Si-I, Os in an interstitial position, q = -1, S = 1/2, near-D2d symmetry / r2SCAN on HSE06 geometries / N↑ − N↓ summed over all Os atoms 0.41 electrons / N↑ − N↓ summed over all Si atoms 0.59 electrons